Simulation summary

Task: estimate the PBEsol (partly with r²SCAN force constants) + T-matrix and Boltzmann transport result for vanadium at the Si position in β-carborundum (charge +1, no free-carrier scattering, 1e20 defects/cm³, 300 K, relaxation-time approximation) (remark: the same calculation in r2SCAN missed its lab check on dopants that give free carriers; the defect's scattering is probably a little low; may not be converged in the phonon mesh; from a small supercell, whose images affect the defect strongly).
Answer: phonon frequency (below which 50% of the heat is carried) 3.5 THz and phonon mean free path (below which 50% of the heat is carried) 850 nm

Q: What does r²SCAN + T-matrix and Boltzmann transport give for the point defect N(O) in alpha-gallia (#167) (charge -1, no free-carrier scattering, 1e20 defects/cm³, 300 K, relaxation-time approximation) (remark: this method missed its lab check on dopants that give free carriers; the defect's scattering is probably a little low)?
A: The phonon frequency (below which 50% of the heat is carried) is 2.6 THz and the phonon mean free path (below which 50% of the heat is carried) is 68 nm.

Q: What does PBEsol (partly with r²SCAN force constants) + T-matrix and Boltzmann transport give for the point defect C(O) in corundum (aluminium oxide) (charge +4, C relaxed off the site, like an interstitial beside a vacancy, no free-carrier scattering, 1e20 defects/cm³, 300 K, relaxation-time approximation) (remark: the same calculation in r2SCAN missed its lab check on dopants that give free carriers; the defect's scattering is probably a little low)?
A: The phonon frequency (below which 50% of the heat is carried) is 3.5 THz and the phonon mean free path (below which 50% of the heat is carried) is 72 nm.

Q: What does HSE06 (partly with r²SCAN force constants) + T-matrix and Boltzmann transport give for interstitial Ni in C (Fd-3m) (neutral, 1e20 defects/cm³, 300 K, relaxation-time approximation) (remark: the same calculation in r2SCAN missed its lab check; from a small supercell, whose images affect the defect strongly; rough, as an atom is too loosely held to be harmonic)?
A: The phonon frequency (below which 50% of the heat is carried) is 10 THz and the phonon mean free path (below which 50% of the heat is carried) is 150 nm.